First-principles data

surface-fluorinated monoclinic HfO2(001) bearing 7.6 bridging fluorine atoms per square nanometer, F atom (bonded to Hf of the surface) of reacted SiF4 (split into F3Si (on Hf and O) and F (on Hf)), adsorbate coverage of 0.95 per nm²
functional: r2SCAN ΔSCF on r2SCAN+rVV10 geometries
remark: its lab check passed, but had no case like this; one of several forms of this termination; the surface is metastable, as it has a lower form; other products may be lower
EB(F 1s) (adsorbate-free surface E_vac = 0, calibrated to one experimental line): 689.89 eV